First-principles data

unmodified ZrO2(-111) in the monoclinic phase, ordered monolayer of the carboxylic acid C13H10O2 (R-COOH → RCOO* + H*, R = biphenyl-4-yl, H* on a surface anion), 4.51 molecules per nm², 2 per cell by r2SCAN+rVV10 on rev-vdW-DF2 geometries (remark: this kind of calculation missed its lab check; such changes were mostly too negative) -> ΔWF upon coating (vacuum-level offset, band bending not included) -1.97 eV
clean Al(111), ordered monolayer of the thiol C12H26S (R-SH → RS* + ½ H2, R = dodecyl), 4.15 molecules per nm², 2 per cell by BEEF-vdW on rev-vdW-DF2 geometries (remark: this kind of calculation missed its lab check; such changes were mostly too negative; a thicker slab binds a little more weakly) -> WF shift vs. uncoated substrate -0.76 eV
bare GaN(10-10) surface, ordered monolayer of the alcohol C8H18O (R-OH → RO* + H*, R = octyl, H* on a surface anion), 4.06 molecules per nm², 2 per cell by optB88-vdW on rev-vdW-DF2 geometries (remark: this kind of calculation missed its lab check; such changes were mostly too negative) -> ΔWF upon coating (vacuum-level offset, band bending not included) -0.32 eV
hydroxylated α-Al2O3(0001), with 15.3 bridging OH per nm², ordered monolayer of the aminosilane C15H33NSi (O-H* + R-SiMe2(NMe2) → O-SiMe2R* + HNMe2, R = undec-10-enyl), 3.41 molecules per nm², 2 per cell by BEEF-vdW on rev-vdW-DF2 geometries (remark: this kind of calculation missed its lab check; such changes were mostly too negative) -> ΔWF upon coating (vacuum-level offset, band bending not included) 0.79 eV
bare ZrN(100), ordered monolayer of the phosphonic acid C6H7O3P (R-PO(OH)2 → RPO3H* + ½ H2, R = phenyl), 4.77 molecules per nm², 2 per cell by rev-vdW-DF2 (remark: this kind of calculation missed its lab check; such changes were mostly too negative) -> WF shift vs. uncoated substrate -0.02 eV
bare anatase TiO2(101), ordered monolayer of the carboxylic acid C12H22O2 (R-COOH → RCOO* + H*, R = undec-10-enyl, H* on a surface anion), 5.17 molecules per nm², 2 per cell by rev-vdW-DF2 (remark: this kind of calculation missed its lab check; such changes were mostly too negative) -> ΔWF upon coating (vacuum-level offset, band bending not included) -0.41 eV
clean Ru(0001), ordered monolayer of the phosphonic acid C6H2F5O3P (R-PO(OH)2 → RPO3H* + ½ H2, R = pentafluorophenyl), 3.97 molecules per nm², 2 per cell by BEEF-vdW on rev-vdW-DF2 geometries (remark: this kind of calculation missed its lab check; such changes were mostly too negative) -> WF shift vs. uncoated substrate -0.51 eV
clean Cu(100), ordered monolayer of the carboxylic acid C12H22O2 (R-COOH → RCOO* + ½ H2, R = undec-10-enyl), 3.94 molecules per nm², 1 per cell by r2SCAN+rVV10 on rev-vdW-DF2 geometries (remark: this kind of calculation missed its lab check; such changes were mostly too negative) -> WF shift vs. uncoated substrate -0.51 eV
adsorbate-free rutile-type SnO2(110), ordered monolayer of the thiol C10H5F17S (R-SH → RS* + H*, R = 1H,1H,2H,2H-perfluorodecyl, H* on a surface anion), 2.33 molecules per nm², 1 per cell by BEEF-vdW on rev-vdW-DF2 geometries (remark: this kind of calculation missed its lab check; sensitive to the slab's thickness; such changes were mostly too negative) -> ΔWF upon coating (vacuum-level offset, band bending not included) 0.01 eV
bare Ta(110), ordered monolayer of the carboxylic acid C3H6O2 (R-COOH → RCOO* + ½ H2, R = ethyl), 5.21 molecules per nm², 2 per cell by optB88-vdW on rev-vdW-DF2 geometries (remark: this kind of calculation missed its lab check; such changes were mostly too negative; noisy by about 0.05 eV; a carboxylate has bent over, and binds through its carbon too) -> WF shift vs. uncoated substrate -1.21 eV
clean Ni(111), ordered monolayer of the alkyne C14H26 (R-C≡CH → RCC* + ½ H2, R = dodecyl), 5.5 molecules per nm², 2 per cell by r2SCAN+rVV10 on rev-vdW-DF2 geometries (remark: this kind of calculation missed its lab check; such changes were mostly too negative) -> WF shift vs. uncoated substrate -1.26 eV
bare MgO(100) surface, ordered monolayer of the thiol C12H26S (R-SH → RS* + H*, R = dodecyl, H* on a surface anion), 4.55 molecules per nm², 2 per cell by rev-vdW-DF2 (remark: this kind of calculation missed its lab check; such changes were mostly too negative; protons moved, so the layer isn't quite the equation's product) -> ΔWF upon coating (vacuum-level offset, band bending not included) 0.51 eV
bare AlN(10-10) surface, ordered monolayer of the thiol C7H8S (R-SH → RS* + H*, R = benzyl, H* on a surface anion), 3.24 molecules per nm², 1 per cell by optB88-vdW on rev-vdW-DF2 geometries (remark: this kind of calculation missed its lab check; such changes were mostly too negative) -> ΔWF upon coating (vacuum-level offset, band bending not included) -0.73 eV
clean Pt(111), ordered monolayer of the alkyne C14H26 (R-C≡CH → RCC* + ½ H2, R = dodecyl), 4.28 molecules per nm², 2 per cell by BEEF-vdW on rev-vdW-DF2 geometries (remark: this kind of calculation missed its lab check; such changes were mostly too negative) -> WF shift vs. uncoated substrate -2.33 eV
adsorbate-free rutile-type GeO2(110), ordered monolayer of the phosphonic acid C12H27O3P (R-PO(OH)2 → RPO3H* + H*, R = dodecyl, H* on a surface anion), 4.2 molecules per nm², 3 per cell by BEEF-vdW on rev-vdW-DF2 geometries (remark: this kind of calculation missed its lab check; sensitive to the slab's thickness; such changes were mostly too negative; not every molecule is bonded to the surface; a proton has passed between the heads, so the equation gives their average form) -> ΔWF upon coating (vacuum-level offset, band bending not included) -1.98 eV
bare RuO2(110), ordered monolayer of the amine C18H39N (R-NH2 → RNH2*, R = octadecyl), 5.1 molecules per nm², 2 per cell by r2SCAN+rVV10 on rev-vdW-DF2 geometries (remark: this kind of calculation missed its lab check; r2SCAN+rVV10's magnetism here may be an artefact; such changes were mostly too negative; without spin, though the layer may be magnetic) -> WF shift vs. uncoated substrate -2.23 eV